* reaction Co(tmeda)Cl2* → Co(CH3N(CH2)CH2CH2N(CH3)CH3)Cl2* + H* on Co/Si-terminated CoSi(100) precovered with 6.4 Cl per nm², 1.56 nm² cell, tmeda: tetramethylethylenediamine: optB88-vdW//rev-vdW-DF2 (remark: the same calculation in rev-vdW-DF2 missed its lab check on clean surfaces' barriers; the barrier may be too low, as DFT didn't follow the whole path; the clean surface was searched harder than the layer; it binds differently on the clean surface) energy of the transition state less that on the clean surface, both relative to the gas 2.35 eV
* the reaction HCOOH* → HCOO* + H* on Ru(0001) precovered with 3.1 Me-amd per nm², 1.59 nm² cell, Me-amd: N,N'-dimethylacetamidinate: optB88-vdW//rev-vdW-DF2 (remark: the same calculation in rev-vdW-DF2 missed its lab check on clean surfaces' barriers; it binds differently on the clean surface; the clean surface's cell may differ in width) energy of the transition state less that on the clean surface, both relative to the gas 0.11 eV
* dissociation of adsorbed Ir(CH2CHCH2)3 to adsorbed Ir(CH2CHCH2)2 and CH2CHCH2 on the Ir(111) surface with NH preadsorbed at a coverage of 3.7 nm⁻², 1.61 nm² surface supercell: RPBE//rev-vdW-DF2 (remark: counts from the reactant's rearranged layer; the top may be too high, as its layer is in a higher form than the reactant's; the search may have missed a lower arrangement of the layer; DFT didn't follow the whole path; the saddle is mainly another motion than the bond's breaking; it binds differently on the clean surface; the clean surface's value is doubtful) energy of the transition state less that on the clean surface, both relative to the gas 0.69 eV
* silicon-assisted abstraction MoBr4* + Si* → MoBr3* + SiBr* on Mo(110) precovered with 10.7 Si per nm², 1.12 nm² surface supercell: rev-vdW-DF2 (remark: this method missed its lab check on clean surfaces' barriers; the clean surface was searched harder than the layer; the clean surface's value is doubtful) energy of the transition state less that on the clean surface, both relative to the gas 2.96 eV